Q: What does HSE06@PBE give for MgS2Se2Zn3 in P3m1, trigonal (external pressure of 4 GPa)?
A: The computed smallest direct gap is 3.105 eV.

Task: estimate the PBE result for AlGaO6Sc2 in R3, rhombohedral.
Answer: computed smallest direct gap 4.844 eV

Task: estimate the r2SCANh result for macedonite (O3PbTi) (-1.5% (001) biaxial strain) (remark: doubtful: the step to a band edge, which was taken from another method's bands, may not hold here).
Answer: computed smallest direct gap 3.993 eV

Task: estimate the r2SCAN result for ordered Mg0.75Zn0.25S in Pm-3m, cubic.
Answer: computed smallest direct gap 0.856 eV